O vacancy with added 2 F near the interface of SiO2 on Si0.75Ge0.25(001) strained to Si, distance from interface 1 into the Si0.75Ge0.25: 0.3 Å / HISS (remark: one site in one model; includes a wider rearrangement of the stack; not checked against measurements) / E_b relative to 2 free F atoms (positive if bound), at fixed charge q = 0: 9.91 eV / E_b(2 F), free-atom reference, positive if bound, E_F at E_V(Si0.75Ge0.25): 9.91 eV / E_b relative to 2 isolated F atoms (E_b > 0 if bound), E_F at midgap of Si0.75Ge0.25: 9.91 eV / E_b relative to 2 isolated F atoms (E_b > 0 if bound), E_F at the conduction band minimum of Si0.75Ge0.25: 9.91 eV
missing oxygen atom with 2 added fluorine atoms near the interface of o-HfO2(100) on a-SiO2, 0.7 Å deep in the o-phase HfO2, relative to interface 1 / r2SCAN (remark: one site in one model; includes a wider rearrangement of the stack; not checked against measurements) / E_b relative to 2 free F atoms (positive if bound), at fixed charge q = +1: 9.35 eV / E_b relative to 2 free F atoms (positive if bound), at fixed charge q = 0: 12.50 eV / binding energy (positive if bound) relative to 2 free F atoms (Fermi level at the CBM of orthorhombic HfO2): 12.50 eV